Calculated properties

Crystal; Symmetry; System; Theory; Remark; Result
Pca2_1 ZrO2:(Y,Ti) with 6.25% Y and 3.12% Ti on the cation sublattice and 1.56% charge-compensating V_O on the O sublattice; -; zero stress, single Zr29Y2TiO63 SQS cell, homogeneous polarization switching with polar and spacer layers interchanged; r2SCAN; not checked against measurements; "polarization reversal barrier 21.7 meV per formula unit; reaction energy of polarization switching, E_final − E_initial, without dopant rearrangement 7.7 meV per formula unit; switched charge density along c divided by two (P_s) 45.2 μC/cm2"
gas-phase dissociative electron attachment e⁻ + GeH2Et2 → GeH2Et + C2H5⁻; -; -; PBE0-D3(BJ)//ωB97X-D3(BJ); not checked against measurements; thermochemical threshold at 0 K 3.46 eV
HF/GaN(0001) with OH and H2O on the top-layer Ga atoms in a 3:1 ratio; -; coverage 0.95 × 10¹⁴ cm⁻², molecular state; ωB97M-V//r2SCAN+rVV10; "not checked against measurements; the slab has an unscreened polarization field; the surface is metastable, as it has a lower form"; adsorption energy E_ads (negative = exothermic) -0.80 eV
monoclinic HfO2; -; magnesium incorporated on the hafnium sublattice, charge 0, atom: O with 1 O at 1.50 Å, 1 Mg at 2.06 Å and 1 Hf at 2.19 Å, 2.1 Å from the defect; PBEsol ΔSCF on r2SCAN geometries; "such values missed their lab check; less sure, as charge may have moved towards the hole"; "O 1s binding energy shift with respect to the corresponding site in the pristine bulk 1.95 eV; O 1s BE shift referenced to the mean over O sites in the pristine host 1.71 eV"
Al2O3; R-3c; α-Al2O3 structure type, compressed along [10-10] under uniaxial stress conditions; r2SCAN; -; "true compressive stress at 0.8% compression 3.58 GPa; true compressive stress at 2% compression 9.12 GPa; true compressive stress at 4% compression 19.1 GPa; true compressive stress at 6% compression 30.1 GPa; true compressive stress at 8% compression 41.8 GPa; true compressive stress at 10% compression 54.6 GPa"
F-43m phase of SiGe with P-for-Ge substitution at 6.25% of the Ge positions (doping level 1.5×10²¹ cm⁻³); -; chemically ordered alloy, periodic neutral impurities, r2SCAN lattice of the undoped host, spin-orbit coupling neglected; r2SCAN; not checked against measurements; free electrons per dopant 1
adsorbate-free Si(001)-(2×1) with one P atom immediately below the reaction site; -; reaction PH3(g) → PH2* + H* (dissociative adsorption) at the two atoms of one dimer (bare Si and bare Si), lateral cell area of 2.36 nm²; RPBE//r2SCAN+rVV10; r2SCAN+rVV10 missed its lab check on barriers; "E_TS − E(separated reactants) 0.00 eV; reverse activation energy 1.74 eV"
a-In-Ga-O (cation ratio In:Ga = 2:1); -; "O atom (bonded to 2 In and 1 Ga; 2.53 Å from the defect) at an O vacancy holding one H (charge -1; as H on metal; the missing O was bonded to 3 In and 1 Ga; nearest metals In at 1.7 Å, Ga at 2.2 Å, In at 2.2 Å, Ga at 2.5 Å and Ga at 3.5 Å)"; LAK on r2SCAN geometries; "such values missed their lab check; a learned potential made the glass; metals trap two of the electrons, and in HSE06 such forms are almost never as stable as charge +1"; oxygen-17 quadrupolar coupling C_Q 5.22 MHz
HfGa2; I41/amd; r2SCAN structure; r2SCAN + spin-orbit coupling + Boltzmann transport with a constant mean free path; "the same calculation in r2SCAN missed its lab check; a component's sign depends on the scattering that is assumed"; "ordinary Hall coefficient for B ∥ a and ω_cτ ≪ 1 at 295 K (R_H < 0 for electrons) 0.473 ×10⁻¹⁰ m³/C; ordinary Hall coefficient R_0 in the low-field limit (T = 295 K, H ∥ c, negative for electrons) -0.202 ×10⁻¹⁰ m³/C; directionally averaged low-field Hall coefficient R_0 at T = 295 K 0.248 ×10⁻¹⁰ m³/C"
gaseous Ni(PMe3); -; name: (trimethylphosphine)nickel; PBE0-D3(BJ)//ωB97X-D3(BJ); "not checked against measurements; the double hybrid and the other functionals disagree; a ground state's spin is unsure"; "first vertical ionization energy 5.41 eV; adiabatic ionization potential 5.25 eV; adiabatic electron affinity (AEA) with the anion as a loose complex of fragments 0.27 eV"
additional F atom in a-TaN; -; in one cell, at the most stable site, with nearby atoms Ta 2.16, Ta 2.25, Ta 2.39, N 2.44, N 2.47 Å away, without zero-point energy; r2SCAN; "not checked against measurements; a learned potential made the glass"; dissolution energy per atom from gaseous F2 at the most stable site -3.75 eV
a shorted capacitor of tetragonal (P4mm) PbTiO3 (001) between Rh-ended RhAl(001) electrodes; -; 17 cation planes thick, ending in PbO, CsCl-type RhAl strained to fit the film, abrupt single-domain model; LDA on r2SCAN+rVV10 geometries; "not checked against measurements; the electrode is strained by up to 7.8%"; normal component of the electric field within the film (negative if directed against the polarisation) -0.9 MV/cm
PdAl; P213; Pd-Al divacancy; RPBE + transition-state theory with r2SCAN vibrations; the same calculation in r2SCAN missed its lab check on diffusion in compounds; lg D of the migrating defect, D in cm² s⁻¹, 300 °C -9.3
RuAl; Pm-3m; Zn migration by the vacancy mechanism, on Al's site, paired with a vacancy of Al; optB86b-vdW on r2SCAN geometries; "the same calculation in r2SCAN missed its lab check; a structure wasn't relaxed in its final electronic state; an upper bound; the vacancy wasn't relaxed in its final electronic state"; Q at fixed vacancy concentration 2.89 eV
GaAs; F-43m; shifted antiphase boundary (APB) on the (110) plane, after in-plane rigid-body translation from the ideal configuration; HSE06 on r2SCAN geometries; not checked against measurements; planar fault energy 688 mJ/m²
Ti_Al defect 2.2 Å beneath the Al/Ir-terminated (110) surface of IrAl; -; -; r2SCAN+rVV10 on rescaled rev-vdW-DF2 geometries; the same calculation in rev-vdW-DF2 missed its lab check on pure metals; "reaction energy ΔE for host + Ti(s) → Ti-substituted host + Al(s) -0.34 eV; E_segr from a like site at 4.4 Å depth to this site (negative if exothermic) -0.33 eV"